Relaxed structures from a DFT study of As on Al's site at the Al core of the perfect 60° dislocation in AlAs (F-43m)

They can include metastable forms and reference structures, such as a clean host or a free molecule. Learned potentials proposed many of the starting structures, and made any amorphous part.

The defect in the dipole's cell (Al287As289, charge -2), relaxed in r2SCAN:
576
Lattice="18.933 -19.7561 -0.9002 22.6942 19.7561 0.4501 0 0 16.0645" pbc="T T T"
As 24.899 -0.383 -0.161
Al 27.116 0.632 -0.227
As 23.072 -3.669 0.02
Al 18.337 -2.871 -0.011
Al 23.212 -6.138 0.144
As 16.094 -3.748 0.074
Al 25.404 -2.826 0.077
As 20.665 -16.868 0.198
Al 23.036 -16.031 0.201
As 23.204 -13.56 0.228
Al 25.564 -12.76 0.246
As 25.625 -10.265 0.226
Al 20.945 -9.439 0.217
As 20.899 -6.973 0.158
As 27.982 -6.893 0.214
Al 16.263 -6.194 0.22
As 30.391 -3.381 0.221
Al 16.128 -16.052 0.252
As 16.288 -13.595 0.313
Al 18.589 -12.743 0.256
As 18.639 -10.282 0.26
Al 27.968 -9.414 0.27
Al 30.317 -5.946 0.289
Al 14.053 -9.507 0.378
As 14.006 -7.075 0.39
Al 11.626 -3.015 0.423
Al 32.911 -2.733 0.442
As 11.12 -0.634 0.357
As 11.766 -10.336 0.496
Al 9.46 -6.383 0.616
As 33.655 -0.352 0.597
As 40.499 -0.434 0.58
Al 36.012 0.432 0.6
As 7.14 -7.064 0.721
As 9.452 -3.997 0.749
As 36.521 2.859 0.755
Al 32.08 3.852 0.822
Al 5.166 -2.841 0.88
As 29.914 2.79 0.853
Al 34.448 6.998 0.875
Al 1.23 0.45 1.035
As 32.133 6.275 0.958
As 5.746 -0.425 1.075
Al 8.187 0.339 1.08
As 8.853 2.76 1.133
Al 29.841 10.276 1.091
As 11.33 6.016 1.241
Al 27.577 7.084 1.169
As 27.535 9.51 1.194
Al 11.358 3.468 1.257
As 25.314 6.203 1.298
Al 13.662 6.941 1.311
As 13.673 9.46 1.258
As 20.679 9.455 1.33
Al 16.019 10.286 1.316
Al 22.987 10.299 1.295
As 16.087 12.77 1.315
As 23.045 12.759 1.322
Al 18.446 13.576 1.345
Al 25.353 13.612 1.278
As 16.249 2.845 1.442
Al 25.454 3.752 1.371
As 18.408 6.158 1.379
Al 20.719 6.991 1.364
As 18.659 16.038 1.397
As 25.537 16.068 1.361
Al 21.033 16.89 1.401
As 14.417 -0.527 1.538
As 23.206 2.872 1.477
Al 18.56 3.691 1.473
Al 16.662 0.392 1.649
As 21.356 -0.432 1.748
Al 23.62 0.436 1.759
As 28.315 -0.275 1.862
As 19.527 -3.709 2.017
Al 21.813 -2.871 1.99
As 26.732 -3.598 2.106
Al 14.917 -2.918 2.062
As 17.219 -16.899 2.246
Al 19.546 -16.032 2.214
Al 22.051 -12.733 2.237
As 22.111 -10.263 2.226
Al 24.442 -9.435 2.224
As 17.423 -7.014 2.227
As 24.421 -6.956 2.163
Al 19.706 -6.165 2.156
Al 26.749 -6.079 2.203
Al 29.166 -2.59 2.248
As 19.723 -13.57 2.256
Al 15.166 -12.758 2.33
As 29.123 -10.321 2.29
Al 17.482 -9.466 2.271
As 31.478 -6.891 2.314
As 15.195 -10.315 2.37
Al 12.857 -6.28 2.413
Al 33.858 -6.125 2.418
As 12.74 -3.859 2.411
Al 10.615 -9.562 2.524
As 34.035 -3.65 2.453
Al 36.467 -2.859 2.508
As 10.598 -7.154 2.596
As 37.08 -0.445 2.594
Al 39.427 0.42 2.599
Al 32.699 0.679 2.586
Al 6.052 -6.219 2.752
Al 8.448 -3.108 2.795
As 33.135 3.06 2.849
Al 35.448 3.752 2.767
As 6.135 -3.783 2.864
Al 28.827 3.703 2.941
As 35.567 6.186 2.864
As 2.301 -0.405 3.043
As 30.513 -0.269 3.003
Al 30.999 7.052 2.986
As 9.016 -0.734 3.104
Al 4.678 0.444 3.08
As 5.24 2.876 3.107
Al 7.674 3.632 3.138
As 28.74 6.17 3.084
As 30.984 9.473 3.068
As 7.785 6.125 3.16
Al 10.159 6.911 3.23
Al 12.509 10.343 3.249
Al 26.412 10.315 3.217
As 12.663 2.732 3.298
As 14.882 6.132 3.34
Al 24.171 7.016 3.31
As 17.191 9.451 3.332
As 24.121 9.47 3.295
Al 19.521 10.277 3.339
As 26.441 12.755 3.272
Al 21.92 13.588 3.34
Al 13.135 0.266 3.446
As 26.594 2.874 3.364
Al 14.991 3.645 3.412
As 21.884 6.167 3.377
Al 17.214 6.973 3.375
As 19.591 12.744 3.351
As 22.131 16.047 3.403
Al 24.469 16.92 3.383
As 19.764 2.864 3.505
Al 22.048 3.708 3.474
As 17.886 -0.439 3.704
Al 20.158 0.416 3.719
As 24.774 -0.449 3.802
Al 27.006 0.452 3.789
As 23.03 -3.709 4.026
Al 18.335 -2.873 4.003
Al 25.352 -2.874 4.027
As 16.092 -3.749 4.09
As 20.661 -16.871 4.215
Al 23.032 -16.037 4.217
As 23.198 -13.568 4.244
As 25.613 -10.284 4.241
Al 20.933 -9.454 4.231
As 20.88 -6.993 4.172
As 27.962 -6.943 4.227
Al 16.262 -6.195 4.234
Al 23.191 -6.168 4.152
Al 16.102 -16.059 4.257
As 16.275 -13.602 4.325
Al 18.578 -12.752 4.269
Al 25.558 -12.773 4.262
As 18.627 -10.293 4.275
Al 27.955 -9.446 4.283
Al 30.308 -6.051 4.336
As 30.382 -3.551 4.282
Al 14.055 -9.503 4.392
As 14.005 -7.072 4.405
Al 11.625 -3.021 4.437
As 11.12 -0.64 4.372
As 11.77 -10.324 4.512
Al 32.891 -2.749 4.45
Al 9.458 -6.391 4.628
As 33.657 -0.364 4.599
As 40.488 -0.433 4.611
Al 36.006 0.413 4.607
As 7.139 -7.08 4.731
As 9.451 -4.004 4.763
As 36.49 2.848 4.755
Al 5.166 -2.842 4.896
Al 32.112 3.903 4.922
Al 34.459 7.014 4.892
As 29.865 3.073 5.036
As 32.145 6.315 4.982
As 5.746 -0.426 5.092
Al 8.186 0.339 5.096
Al 1.222 0.448 5.058
Al 27.609 7.006 5.124
Al 29.841 10.257 5.097
As 8.853 2.759 5.15
As 27.549 9.449 5.181
Al 30.279 0.677 5.328
Al 11.358 3.466 5.274
As 11.329 6.013 5.258
As 25.327 6.182 5.302
Al 13.662 6.938 5.328
As 13.671 9.455 5.277
As 20.678 9.454 5.346
Al 16.017 10.284 5.333
Al 22.987 10.296 5.309
As 16.086 12.769 5.33
As 23.045 12.757 5.338
Al 25.353 13.611 5.294
Al 25.471 3.733 5.366
As 18.408 6.157 5.396
Al 20.72 6.989 5.381
Al 18.444 13.577 5.362
As 18.654 16.04 5.414
As 25.537 16.067 5.377
Al 21.028 16.891 5.419
As 16.25 2.845 5.46
As 23.219 2.858 5.491
Al 18.561 3.689 5.491
As 14.418 -0.525 5.555
Al 16.663 0.393 5.668
As 21.352 -0.437 5.773
As 28.183 -0.389 5.85
Al 23.621 0.419 5.775
As 19.52 -3.713 6.034
Al 21.805 -2.877 6.003
As 26.607 -3.675 6.097
Al 14.919 -2.916 6.078
Al 28.947 -2.762 6.146
Al 19.533 -16.037 6.227
As 22.099 -10.276 6.242
Al 24.429 -9.457 6.24
As 17.42 -7.016 6.243
As 24.393 -6.985 6.178
Al 19.702 -6.169 6.172
Al 26.723 -6.144 6.21
As 17.202 -16.901 6.253
As 19.714 -13.576 6.27
Al 15.167 -12.758 6.347
Al 22.043 -12.743 6.252
As 29.122 -10.328 6.309
Al 17.48 -9.468 6.288
As 15.195 -10.315 6.386
As 31.496 -6.928 6.351
Al 12.86 -6.275 6.43
Al 33.865 -6.129 6.438
As 12.741 -3.855 6.427
Al 10.623 -9.551 6.542
As 34.032 -3.65 6.471
Al 36.461 -2.863 6.526
As 10.601 -7.144 6.612
As 37.037 -0.443 6.63
Al 39.399 0.419 6.625
Al 32.52 0.641 6.578
Al 6.054 -6.225 6.762
Al 8.45 -3.11 6.809
Al 35.455 3.75 6.785
As 6.137 -3.787 6.877
As 33.17 3.009 6.889
As 35.57 6.185 6.878
Al 31.017 7.081 7.016
As 9.018 -0.735 7.119
As 2.299 -0.405 7.062
Al 4.677 0.444 7.097
As 5.24 2.875 7.123
Al 28.78 3.856 7.077
As 28.73 6.279 7.149
As 30.991 9.496 7.089
Al 7.674 3.63 7.155
As 7.783 6.122 7.177
Al 10.158 6.906 7.249
Al 26.424 10.289 7.207
As 12.664 2.733 7.315
Al 24.182 7.007 7.317
As 17.19 9.451 7.348
As 24.128 9.461 7.303
Al 12.515 10.318 7.282
As 26.446 12.736 7.274
As 26.593 2.904 7.395
Al 14.992 3.645 7.43
As 14.882 6.132 7.358
As 21.893 6.163 7.389
Al 17.214 6.973 7.392
Al 19.521 10.278 7.354
As 19.59 12.745 7.367
Al 21.919 13.588 7.354
As 22.13 16.047 7.418
Al 24.468 16.921 7.398
Al 13.137 0.268 7.464
As 19.772 2.863 7.522
Al 22.058 3.703 7.487
As 17.889 -0.437 7.725
Al 20.162 0.416 7.743
As 24.816 -0.427 7.835
Al 27.048 0.5 7.788
As 23.023 -3.703 8.045
Al 18.336 -2.871 8.021
As 16.093 -3.746 8.107
Al 25.336 -2.86 8.059
As 20.658 -16.87 8.227
Al 23.031 -16.036 8.232
Al 20.934 -9.453 8.248
As 20.88 -6.99 8.189
As 27.972 -6.92 8.24
Al 23.191 -6.166 8.17
As 30.348 -3.422 8.226
Al 16.109 -16.06 8.272
As 16.277 -13.602 8.341
As 23.199 -13.566 8.26
Al 18.579 -12.752 8.285
Al 25.56 -12.769 8.278
As 18.628 -10.291 8.292
As 25.618 -10.277 8.258
Al 27.963 -9.435 8.3
Al 16.265 -6.191 8.252
Al 30.311 -5.98 8.306
Al 14.062 -9.497 8.409
As 14.009 -7.067 8.422
As 11.12 -0.637 8.388
As 11.777 -10.315 8.529
Al 11.628 -3.016 8.454
Al 32.892 -2.742 8.467
Al 9.461 -6.384 8.646
As 40.479 -0.433 8.626
As 33.521 -0.334 8.61
Al 35.92 0.428 8.622
As 7.141 -7.067 8.749
As 9.454 -3.998 8.78
As 36.498 2.849 8.773
Al 5.168 -2.843 8.908
Al 32.165 3.919 8.932
Al 34.474 7.025 8.908
As 32.16 6.328 9.005
As 5.749 -0.427 9.106
Al 8.188 0.338 9.111
Al 1.217 0.449 9.074
As 29.894 3.136 9.101
Al 29.844 10.274 9.118
As 8.853 2.759 9.167
Al 27.588 7.068 9.176
As 27.542 9.496 9.211
Al 11.358 3.466 9.291
As 11.329 6.013 9.277
As 25.325 6.193 9.326
As 13.677 9.447 9.306
Al 22.99 10.297 9.316
As 16.091 12.768 9.35
As 23.048 12.756 9.348
Al 25.357 13.607 9.296
Al 25.467 3.744 9.402
As 18.411 6.158 9.41
Al 13.664 6.933 9.351
Al 20.723 6.988 9.392
As 20.682 9.453 9.358
Al 16.021 10.283 9.351
Al 18.448 13.576 9.38
As 18.655 16.039 9.43
As 25.54 16.063 9.386
Al 21.029 16.889 9.435
As 16.253 2.847 9.477
As 23.22 2.864 9.515
Al 18.565 3.69 9.506
As 14.422 -0.521 9.573
Al 16.668 0.395 9.688
As 21.372 -0.429 9.796
Al 23.644 0.429 9.805
As 28.255 -0.347 9.86
Al 21.809 -2.869 10.027
As 19.525 -3.707 10.053
As 26.629 -3.639 10.113
Al 14.922 -2.912 10.097
Al 30.242 0.954 10.057
Al 19.54 -16.034 10.242
As 24.405 -6.967 10.194
Al 19.708 -6.163 10.19
Al 26.735 -6.118 10.225
Al 28.979 -2.737 10.178
As 17.21 -16.901 10.267
As 19.719 -13.572 10.286
Al 22.047 -12.736 10.269
As 22.106 -10.267 10.258
As 29.123 -10.316 10.326
Al 17.488 -9.46 10.306
Al 24.437 -9.444 10.256
As 17.426 -7.009 10.26
As 31.48 -6.875 10.344
Al 15.182 -12.746 10.365
As 15.204 -10.305 10.403
Al 12.865 -6.269 10.447
Al 33.864 -6.121 10.449
As 12.744 -3.85 10.445
As 34.03 -3.643 10.483
Al 36.462 -2.859 10.539
Al 10.629 -9.541 10.559
As 10.606 -7.136 10.63
As 37.001 -0.431 10.63
Al 39.38 0.423 10.633
Al 32.65 0.687 10.703
Al 6.054 -6.215 10.78
Al 8.451 -3.106 10.826
Al 35.504 3.776 10.807
As 6.137 -3.779 10.893
As 33.219 3.061 10.916
As 35.586 6.207 10.898
Al 31.029 7.098 11.039
As 9.018 -0.732 11.135
As 2.303 -0.408 11.072
Al 4.68 0.444 11.111
As 5.239 2.877 11.138
As 30.996 9.511 11.107
Al 7.674 3.633 11.171
Al 28.789 3.91 11.159
As 7.785 6.127 11.194
As 28.733 6.324 11.18
Al 26.41 10.326 11.229
As 12.665 2.735 11.331
Al 10.16 6.913 11.265
Al 24.169 7.025 11.331
As 24.122 9.476 11.318
Al 12.508 10.349 11.288
As 26.441 12.764 11.293
As 26.609 2.928 11.423
Al 14.993 3.646 11.447
As 14.885 6.132 11.378
As 21.887 6.167 11.405
Al 17.217 6.974 11.407
As 17.195 9.451 11.365
Al 19.526 10.276 11.369
As 19.596 12.743 11.382
Al 21.926 13.586 11.368
As 22.135 16.045 11.431
Al 24.474 16.916 11.41
Al 13.136 0.27 11.48
As 19.771 2.866 11.539
Al 22.055 3.708 11.508
As 17.899 -0.432 11.743
Al 20.174 0.421 11.764
As 24.872 -0.402 11.863
Al 27.112 0.536 11.859
Al 18.342 -2.867 12.041
As 16.099 -3.741 12.125
As 23.044 -3.685 12.064
Al 25.36 -2.838 12.091
As 20.66 -16.869 12.244
Al 23.033 -16.032 12.248
As 20.892 -6.979 12.206
Al 23.204 -6.15 12.19
Al 16.131 -16.056 12.29
As 23.202 -13.561 12.277
Al 25.562 -12.762 12.295
Al 18.588 -12.745 12.303
As 18.636 -10.284 12.309
As 25.622 -10.267 12.275
Al 20.942 -9.443 12.265
Al 27.965 -9.421 12.317
As 27.977 -6.901 12.258
Al 16.27 -6.186 12.269
Al 30.313 -5.958 12.328
As 30.357 -3.394 12.261
As 16.287 -13.596 12.36
Al 14.067 -9.491 12.426
As 14.013 -7.061 12.439
As 11.12 -0.633 12.404
As 11.782 -10.307 12.546
Al 11.628 -3.013 12.471
Al 32.903 -2.746 12.49
As 40.482 -0.431 12.626
Al 9.463 -6.379 12.663
As 33.561 -0.353 12.689
Al 35.95 0.428 12.662
As 7.142 -7.057 12.766
As 9.454 -3.994 12.797
As 36.528 2.85 12.791
Al 5.168 -2.84 12.927
Al 34.479 7.033 12.927
Al 32.166 3.928 12.958
As 32.165 6.339 13.025
As 5.75 -0.425 13.123
Al 8.19 0.341 13.128
Al 1.22 0.449 13.081
As 29.918 3.1 13.127
Al 29.844 10.284 13.135
As 8.854 2.762 13.183
Al 27.568 7.113 13.188
As 27.533 9.533 13.225
Al 11.359 3.47 13.306
As 11.33 6.019 13.292
As 25.313 6.222 13.335
As 13.672 9.467 13.312
Al 22.989 10.299 13.339
Al 25.355 13.612 13.323
Al 25.458 3.78 13.415
As 18.41 6.159 13.427
Al 13.662 6.945 13.363
Al 20.721 6.991 13.41
As 20.682 9.455 13.377
Al 16.021 10.288 13.364
As 16.089 12.773 13.362
As 23.048 12.758 13.368
Al 18.45 13.577 13.392
As 18.66 16.04 13.439
As 25.54 16.067 13.407
Al 21.034 16.89 13.447
As 16.25 2.847 13.492
As 23.222 2.872 13.531
Al 18.561 3.692 13.521
As 14.419 -0.522 13.586
Al 16.664 0.395 13.7
As 21.397 -0.419 13.814
Al 23.675 0.441 13.834
As 28.356 -0.256 13.935
As 19.539 -3.699 14.071
As 26.66 -3.603 14.141
Al 14.921 -2.912 14.112
Al 21.827 -2.86 14.05
As 24.42 -6.949 14.213
Al 19.715 -6.156 14.208
Al 26.751 -6.089 14.248
Al 29.004 -2.668 14.232
As 17.217 -16.897 14.292
Al 19.545 -16.031 14.262
As 19.725 -13.568 14.305
Al 22.053 -12.73 14.286
As 22.113 -10.259 14.275
As 29.124 -10.309 14.341
Al 17.493 -9.455 14.322
Al 24.444 -9.43 14.274
As 17.431 -7.004 14.277
Al 15.189 -12.738 14.382
As 15.208 -10.299 14.42
As 31.481 -6.864 14.362
Al 12.866 -6.267 14.464
Al 33.868 -6.118 14.466
As 12.743 -3.848 14.462
As 34.045 -3.643 14.503
Al 10.633 -9.536 14.576
As 10.608 -7.132 14.647
Al 36.475 -2.862 14.554
As 37.055 -0.442 14.642
Al 39.413 0.423 14.646
Al 32.643 0.7 14.73
Al 30.182 1.188 14.675
Al 6.053 -6.217 14.8
Al 8.45 -3.106 14.843
Al 35.539 3.79 14.818
As 6.136 -3.78 14.912
As 33.271 3.062 14.905
As 35.595 6.217 14.915
As 2.303 -0.405 15.085
Al 4.68 0.446 15.126
Al 31.027 7.118 15.053
As 31.001 9.528 15.123
As 9.017 -0.732 15.152
As 5.241 2.878 15.154
Al 7.675 3.636 15.187
Al 28.828 4.014 15.153
As 7.787 6.13 15.209
As 28.718 6.407 15.183
As 12.664 2.734 15.346
Al 10.161 6.918 15.281
As 24.121 9.473 15.341
Al 26.411 10.319 15.262
Al 12.509 10.358 15.303
As 26.441 12.759 15.318
As 26.625 3.014 15.416
As 14.883 6.135 15.389
As 21.885 6.17 15.423
Al 17.215 6.975 15.423
Al 24.17 7.022 15.359
As 17.193 9.453 15.379
Al 19.524 10.278 15.386
As 19.593 12.745 15.398
Al 21.922 13.588 15.386
As 22.133 16.047 15.448
Al 24.471 16.92 15.429
Al 13.135 0.269 15.495
Al 14.992 3.647 15.46
Al 22.047 3.712 15.52
As 19.764 2.865 15.551
As 17.888 -0.437 15.751
Al 20.161 0.418 15.767
